DFT results

When the gas-phase dissociative electron attachment e⁻ + nOctSH → CH3CH2CH2CH2CH2CH2CH2CHSH⁻ + H (parent molecule: 1-octanethiol) is calculated with r2SCAN-D4//ωB97X-D3(BJ) (remark: not checked against measurements), the thermochemical threshold energy at 0 K is 3.21 eV.

When the gas-phase dissociative ionization e⁻ + GeH2(NMe3) → GeH(NMe3) + H⁺ + 2 e⁻ is calculated with B2GP-PLYP-D3(BJ)//ωB97X-D3(BJ) (remark: not checked against measurements), the thermochemical threshold energy at 0 K is 16.52 eV.